DFT-PBEsol run on (001) MgHf2O5 surface [No. 63], thickness t = 15.7 Å finished: ionization potential = 5.5 eV
HSE06@PBE run on (11-20) lithium aluminum disulfide surface [No. 156], thickness t = 9.4 Å finished: ionization potential = 6.7 eV